{"compound": "θ-alumina", "system": "point defect Hf(Al), q = 0, S = 1/2, 6-fold coordinated Al site with a mean O–Al distance of 1.93 Å, approximate Cs symmetry", "method": "DD-PBE0 on HSE06 geometries", "net unpaired spin on all aluminum atoms combined [electrons]": 0.21, "net unpaired spin on all hafnium atoms combined [electrons]": 0.44, "net unpaired spin on all oxygen atoms combined [electrons]": 0.35}
{"compound": "wurtzite AlN", "space_group": "P63mc", "system": "Mg on Al's site next to Zr on Al's site, charge +1, spin 1/2, about Cs symmetry", "method": "DD-PBE0 on HSE06 geometries", "net unpaired spin on all aluminum atoms combined [electrons]": -0.01, "net unpaired spin on all magnesium atoms combined [electrons]": 0.03, "net unpaired spin on all nitrogen atoms combined [electrons]": 0.98, "net unpaired spin on all zirconium atoms combined [electrons]": 0.00}
{"compound": "β-silicon nitride", "system": "nearest-neighbor Al(Si)–Mg(Si) pair, defect charge 0, electron spin 1/2, point symmetry ~C1", "method": "DD-PBE0 on HSE06 geometries", "net unpaired spin on all aluminum atoms combined [electrons]": 0.00, "net unpaired spin on all magnesium atoms combined [electrons]": 0.00, "net unpaired spin on all nitrogen atoms combined [electrons]": 1.01, "net unpaired spin on all silicon atoms combined [electrons]": -0.01}
{"compound": "wurtzite gallium nitride", "system": "nearest-neighbor Al(Ga)–Zn(Ga) pair, defect charge 0, electron spin 1/2, point symmetry ~C1", "method": "DD-PBE0 on HSE06 geometries", "net unpaired spin on all aluminum atoms combined [electrons]": 0.00, "net unpaired spin on all gallium atoms combined [electrons]": -0.02, "net unpaired spin on all nitrogen atoms combined [electrons]": 0.99, "net unpaired spin on all zinc atoms combined [electrons]": 0.04}